Computed values

We ran r²SCAN+rVV10 on the (11-20) Nb<sub>2</sub>Hf surface in P-3m1 (film thickness 7.1 Å) (remark: doubtful: it includes the strain energy of another functional's geometry) and found that its specific surface energy is 2.24 J/m2.

When the (10-10) surface of hcp Ni in P63/mmc (10.6 Å film) is calculated with EAM (force field), the specific surface energy is 1.75 J/m2. Experiment gives Ni (Fm-3m) a mean surface energy of 1.73 J/m².

When delta-WN in P-6m2 is calculated with LDA, the DOS within ~0.2 eV of E<sub>F</sub> is 0.509 states/eV per atom and the average Fermi velocity is 7.131 10⁵ m/s.

When neutral antisite In on the As sublattice (next to 1 Al and 3 In) in AlGaInAs<sub>3</sub> in P3m1 (supercell of 24 atoms) is calculated with PBE, the average nearest-neighbor outward relaxation at the defect site is 0.131 angstrom and the maximum change in position of a host atom is 0.314 angstrom.